Computed values

reactant complex (RC) for the ligand-exchange reaction RhF$_{6}$ + AlH(CH$_{3}$)$_{2}$ → RhHF$_{5}$ + Al(CH$_{3}$)$_{2}$F in the gas phase, 2S + 1 = 4 | ωB97X-D3(BJ) | Al-F distance (bond that the reaction forms): 1.87 Å | Al-F Mayer bond order (bond that the reaction forms): 0.50
reactant complex (RC) for the ligand-exchange reaction IrF$_{6}$ + Al(CH$_{3}$)$_{3}$ → Ir(CH$_{3}$)F$_{5}$ + Al(CH$_{3}$)$_{2}$F in the gas phase, 2S + 1 = 4 | ωB97X-D3(BJ) | Al-F distance (bond that the reaction forms): 1.78 Å | Al-F Mayer bond order (bond that the reaction forms): 0.64